Simulation summary

Q: What does DFT (PBE) give for GdRh3Si2 (space group P6/mmm, no. 191)?
A: The largest local moment is 6.97 μ_B, the spontaneous magnetization is 0.84 T, the Fermi-level spin polarization magnitude is 2 % and the energetic preference for ferromagnetism over the lowest-lying alternative ordering is 3 meV per magnetic atom.